First-principles data

An O atom (bonded to 1 H at 0.96 Å and 2 Hf at 2.13 to 2.18 Å; bonded to the added H; 2.3 Å into the amorphous HfO2 from the interface) at an O vacancy with added H (charge +1; 1.7 Å into the amorphous HfO2 from the interface) in a stack of HfO2 on Si(001) was studied in DFT-HSE06 (remark: one small model of the interface; atoms move off their sites; the passivant doesn't stay bonded at the defect), where its ground-state IAO charge of O equals -0.75 e.

Within DFT-HSE06, an O atom (bonded to 2 Ge at 1.73 to 1.78 Å with an angle of 125°; 3.7 Å from the defect's centre; 1.7 Å into the amorphous GeO2 from the interface) at a Ge dangling bond (backed by three Ge) (charge -1; 0.3 Å into the amorphous GeO2 from the interface) in a stack of GeO2 on Ge(001) (model 2) (remark: one small model of the interface) is found to have a ground-state IAO charge of O of -0.83 e.

Within DFT-HSE06, an O atom (bonded to 1 Ga at 1.92 Å, 2 Zn at 2.09 to 2.12 Å and 1 In at 2.17 Å; 2.8 Å from the defect's centre; 4.4 Å into the amorphous InGaZnO4 from the interface) at an O vacancy (charge 0; 2.2 Å into the amorphous InGaZnO4 from the interface) in a stack of bilayer of a-SiO2 on top of a-InGaZnO4 (remark: one small model of the interface) is found to have a ground-state IAO charge of O of -1.02 e.

An O atom (bonded to 1 Ga at 1.85 Å, 2 Zn at 1.91 to 2.08 Å and 1 In at 2.40 Å; 2.4 Å from the defect's centre; 3.5 Å into the amorphous InGaZn4O7 from the interface) at an O vacancy (charge +2; 2.7 Å into the amorphous InGaZn4O7 from the interface) in a stack of bilayer of a-HfO2 on top of a-InGaZn4O7 was studied in DFT-HSE06 (remark: one small model of the interface; includes a wider rearrangement of the stack), where its ground-state IAO charge of O equals -1.06 e.